## W(110) (clean surface), reaction Mo(cht)(CO)3 → C10H7MoO3* + H* (by C-H scission; Mo(cht)(CO)3 = tricarbonyl(cycloheptatriene)molybdenum) at a full inhibitor layer of 3-hexyne (bound by hexyne → C6H9* + ½ H2; 3.4 per nm²), surface cell area 1.48 nm², p = 10 Pa
transition-state theory on rev-vdW-DF2//r2SCAN+rVV10 results
remark: not checked against measurements; assumes that the H is carried off; from a constrained structure, not a true saddle; the top may be a constrained point on the way into the layer; with estimated vibrations
log10 of the net rate per site in s⁻¹ at 150 °C, ignoring competing reactions: -33.3
log10 of the net rate per site in s⁻¹ at 250 °C, ignoring competing reactions: -27.8
log10 of the net rate per site in s⁻¹ at 350 °C, ignoring competing reactions: -24.1

## amorphous HfO₂ with 6.7×10¹⁴ OH/cm², reaction HfCl4 → HfCl3* + Cl* at a full inhibitor layer of benzoic acid (bound by PhCOOH + OH* → C7H5O2* + H2O; 5.0 per nm²), less one molecule per cell,, surface cell area 1.19 nm², p = 10 Pa
transition-state theory on HSE06-D3(BJ)//r2SCAN+rVV10 results
remark: not checked against measurements; from a constrained structure, not a true saddle; one patch of a glass that a learned potential made; the product can fall back, so it assumes a further step that takes 1 s; the top may be a constrained point on the way into the layer; with estimated vibrations
log10 of the net rate per site in s⁻¹ at 150 °C, ignoring competing reactions: -4.4
log10 of the net rate per site in s⁻¹ at 250 °C, ignoring competing reactions: -6.1
log10 of the net rate per site in s⁻¹ at 350 °C, ignoring competing reactions: -7.3

## (101) face of α-cristobalite (SiO₂) bearing 4.9 NH₂ groups per square nanometer, reaction N-H* + MoOCl4 → N-MoOCl3* + HCl, surface cell area 1.63 nm², p = 10 Pa
transition-state theory on HSE06-D3(BJ)//r2SCAN+rVV10 results
remark: r2SCAN+rVV10 missed its lab check on sticking probabilities; the adsorbed by-product has given its proton to another atom; the slab has a lower form; the surface is metastable, as it has a lower form
log10 of the net rate per site in s⁻¹ at 150 °C, ignoring competing reactions: 3.7
log10 of the net rate per site in s⁻¹ at 250 °C, ignoring competing reactions: 3.7
log10 of the net rate per site in s⁻¹ at 350 °C, ignoring competing reactions: 3.1
log10 of the net rate per site in s⁻¹ at 450 °C, ignoring competing reactions: 2.5

## clean TiN(100), reaction [C7H6O]* + Mo(CO)6 → [C7H6O]Mo(CO)5* + CO at a full inhibitor layer of benzaldehyde (bound by benzaldehyde → benzaldehyde*; 2.2 per nm²), less one molecule per cell,, surface cell area 1.78 nm², p = 10 Pa
transition-state theory on r2SCAN+rVV10 results
remark: not checked against measurements; its electronic state is in doubt; with estimated vibrations
log10 of the net rate per site in s⁻¹ at 150 °C, ignoring competing reactions: 4.0
log10 of the net rate per site in s⁻¹ at 250 °C, ignoring competing reactions: 3.6
log10 of the net rate per site in s⁻¹ at 350 °C, ignoring competing reactions: 3.0

## Cu(111) (clean surface), reaction [C3H7O]* + Hf(NMe2)4 → NMe2* + [C3H7O]Hf(NMe2)3 (Hf(NMe2)4 = tetrakis(dimethylamido)hafnium) at a full inhibitor layer of isopropanol (bound by iPrOH → C3H7O* + ½ H2; 3.4 per nm²), less one molecule per cell,, surface cell area 1.48 nm², p = 10 Pa
transition-state theory on optB88-vdW//r2SCAN+rVV10 results
remark: not checked against measurements; from a constrained structure, not a true saddle; the products lie above the transition state; the top may be a constrained point on the way into the layer; with estimated vibrations
log10 of the net rate per site in s⁻¹ at 150 °C, ignoring competing reactions: -3.1
log10 of the net rate per site in s⁻¹ at 250 °C, ignoring competing reactions: -3.5
log10 of the net rate per site in s⁻¹ at 350 °C, ignoring competing reactions: -3.8

## wurtzite CoO(0001) with 5.7 bridging OH per nm² (a model of cobalt's native oxide), carrying the product of Ru(dmbd)(CO)3 → Ru(dmbd)(CO)2* + CO, reaction Ru(dmbd)(CO)2* + H2 → Ru(dmbd)(CO)2(H2) (which leaves the surface), 1.40 nm² cell, gas at 10 Pa
transition-state theory on HSE06-D3(BJ)//r2SCAN+rVV10 results
remark: not checked against measurements; other bonds change too
log10 of the net rate per site in s⁻¹ at 150 °C, ignoring competing reactions: -10.2
log10 of the net rate per site in s⁻¹ at 250 °C, ignoring competing reactions: -7.6
log10 of the net rate per site in s⁻¹ at 350 °C, ignoring competing reactions: -5.8
log10 of the net rate per site in s⁻¹ at 450 °C, ignoring competing reactions: -4.5

## Ru(0001) (clean surface), reaction [C4H9S]* + Si(OH)(OtBu)3 → OH* + [C4H9S]Si(OtBu)3 (Si(OH)(OtBu)3 = tris(tert-butoxy)(hydroxy)silane) at a full inhibitor layer of butanethiol (bound by BuSH → C4H9S* + ½ H2; 5.7 per nm²), surface cell area 1.57 nm², p = 10 Pa
transition-state theory on rev-vdW-DF2//r2SCAN+rVV10 results
remark: not checked against measurements; a surface atom is drawn up, over an unknown barrier; an inhibitor lifts off the surface, over an unknown barrier; from a constrained structure, not a true saddle; its electronic state is in doubt; the final products' energy is unknown; with estimated vibrations
log10 of the net rate per site in s⁻¹ at 150 °C, ignoring competing reactions: -91.0
log10 of the net rate per site in s⁻¹ at 250 °C, ignoring competing reactions: -74.1
log10 of the net rate per site in s⁻¹ at 350 °C, ignoring competing reactions: -62.5